{"compound": "InHgPdPt", "space_group": "Pmmm, No. 47", "method": "HSE06", "electronic density of states near the Fermi level (within about 0.2 eV) [states/eV per atom]": 0.303, "average Fermi velocity [10⁵ m/s]": 9.419}
{"compound": "ordered Mg0.5Hg0.5GeP2", "space_group": "I-4, No. 82", "system": "[001] axis strained by +2.4%, remaining dimensions unchanged", "method": "r²SCAN", "hole conductivity effective mass (directional harmonic mean) [m_0]": 0.315, "median optical transition energy [eV]": 3.836, "ΔE vs. the undeformed cell [meV/atom]": 3.674, "axial stress under uniaxial loading (tensile positive) [GPa]": 2.315}
{"compound": "C7H5NS5", "space_group": "P-1, No. 2", "system": "[100] axis strained by -1.5%, remaining dimensions unchanged", "method": "HISS", "calculated Eg^dir [eV]": 2.075, "hole conductivity effective mass (directional harmonic mean) [m_0]": 1.322}
{"compound": "rock-salt ZnO", "space_group": "Fm-3m", "system": "-1% uniaxial strain along [111]", "method": "PBEsol+D3(BJ)", "remark": "doubtful", "hole conductivity effective mass (directional harmonic mean) [m_0]": 0.747, "experimental value": "unstrained ZnO (P63mc): hole mass = 0.59 m_e (overall value)"}
{"compound": "Al2IrSr2", "space_group": "C2/m, No. 12", "system": "at the lattice parameters of Sr2IrGa2", "method": "r²SCAN", "mean distance to the closest neighbouring atom [Å]": 2.789, "mean radius of the first coordination shell around the aluminum site [Å]": 2.547}
{"compound": "ZrSrSb", "space_group": "I4/mmm, No. 139", "method": "TM", "cell volume per atom [Å3/atom]": 28.9}
{"compound": "ilmenite-type CuVO3", "space_group": "R-3", "system": "+1.5% uniaxial strain along [0001]", "method": "GGA-PBEsol", "cell volume per atom [Å3/atom]": 9.8}
{"compound": "Pt2CoMo", "space_group": "Pmm2, No. 25", "system": "AFM ↑↓↑↓", "method": "AM05", "electronic density of states near the Fermi level (within about 0.4 eV) [states/eV per atom]": 1.099, "max. atomic spin moment ms [μB]": 1.574, "E − E(parallel-spin start) [meV per Co atom]": 33.00}
{"compound": "TaAuF6", "space_group": "P42/mcm, No. 132", "system": "at the lattice parameters of AgTaF6", "method": "GGA-PBEsol", "mean distance to the closest neighbouring atom [Å]": 1.971, "⟨dNN⟩ (Au site, 4-fold coordination) [Å]": 2.408}
{"compound": "AgSbS16F6", "space_group": "C2/c", "system": "at 1 GPa", "method": "HSE06+D3(BJ)", "calculated E_gap [eV]": 3.57}
{"compound": "ordered Zn0.5Hg0.5S0.5Se0.5", "space_group": "P3m1, No. 156", "system": "biaxially strained by -4.5% in the (10-10) plane, cell otherwise fixed", "method": "GGA-PBEsol", "mean distance to the closest neighbouring atom [Å]": 2.338, "shortest Hg–neighbor distance in the first coordination shell [Å]": 2.467, "longest Hg bond length in the first coordination shell [Å]": 2.546}
{"compound": "Ca2SiTe4", "space_group": "Imma, No. 74", "system": "Imma atomic arrangement with 46% mixed pairs", "method": "r²SCAN", "calculated E_gap [eV]": 0.00}
{"compound": "Cu2O", "space_group": "Pn-3m", "system": "+4.5% shear strain between [110] and [001]", "method": "HSE06", "calculated Eg^dir [eV]": 1.912, "hole conductivity effective mass (directional harmonic mean) [m_0]": 0.542, "ΔE vs. the undeformed cell [meV/atom]": 1.064, "τ [GPa]": 0.599, "experimental value": "unstrained Cu2O (Pn-3m): hole mass = 0.56 m_e; unstrained Cu2O (cuprite, Pn-3m): band gap = 2.2 eV"}
{"compound": "ordered Pb2CdSe2.5Te0.5", "space_group": "P-3m1, No. 164", "method": "HSE06", "remark": "without LO-TO splitting", "highest optical phonon frequency at Γ [cm^-1]": 156}
{"compound": "Sn5Pb2Si3", "space_group": "Imm2", "method": "r²SCAN", "cell volume per atom [Å3/atom]": 31.2}
{"compound": "niggliite (SnPt)", "method": "GGA-PBEsol", "elastic tensor component C13 [GPa]": 96.26, "elastic tensor component C33 [GPa]": 307.1, "elastic tensor component C44 [GPa]": 64.66, "Poisson's ratio from the Hill-averaged bulk and shear moduli": 0.354, "polycrystalline longitudinal sound velocity [km s⁻¹]": 4.029, "aggregate shear-wave velocity VS [km s⁻¹]": 1.915}